{"compound": "HfZr2GeO8", "space_group": "I4/mmm", "method": "LAK", "calculated direct band gap [eV]": 0.461}
{"compound": "C10H18Br2N4S2Sn", "space_group": "P-1", "system": "at 1 GPa", "method": "rVV10", "calculated direct band gap [eV]": 3.217}
{"compound": "C18H12N2S2", "space_group": "P-1", "system": "at 4 GPa", "method": "SCC-DFTB+LJ (tight binding)", "remark": "doubtful: the gap is so narrow that the bands may be crossed or inverted", "calculated direct band gap [eV]": 0.735}
{"compound": "BiScPb2O6", "space_group": "R-3", "system": "+0.75% uniaxial strain along [0001]", "method": "HSE12", "calculated direct band gap [eV]": 3.184}
{"compound": "GeSeS", "space_group": "P-4m2", "method": "HSE06+D3(BJ)", "calculated direct band gap [eV]": 1.285}
{"compound": "CaAsP", "space_group": "Pna21", "method": "GLLB-SC", "calculated direct band gap [eV]": 2.204}
{"compound": "In7GaP2As6", "space_group": "Pmm2", "system": "+2% biaxial strain in the (001) plane", "method": "B3LYP", "calculated direct band gap [eV]": 0.585}
{"compound": "SnO", "space_group": "Pca21", "system": "+3% uniaxial strain along [100], other dimensions held", "method": "DSH", "calculated direct band gap [eV]": 2.763, "median energy of optical transitions [eV]": 5.413, "expt.": "unstrained SnO (P4/nmm): smallest direct gap = 2.27 eV"}